We ran LC-ωPBE on a Si dangling bond (backed by two Si and one Ge, a centre of the Pb family) near the interface of SiO2 layer on Si0.75Ge0.25(001) strained to match silicon in-plane (0.9 Å into the Si0.75Ge0.25 from interface 1, total charge 0, reaction: Si• + H2S → Si-SH + H) (remark: one path at one site in one model; the bonds that change differ from those named; the released atom ends up bonded, not free; an end point may not be fully relaxed; not checked against measurements) and found that its energy of the initial state relative to the neutral dangling bond alone and H2S in the gas is 0.68 eV, its energy of the transition state relative to the neutral dangling bond alone and H2S in the gas is 1.40 eV and its energy of the final state relative to the neutral dangling bond alone and H2S in the gas is 0.23 eV.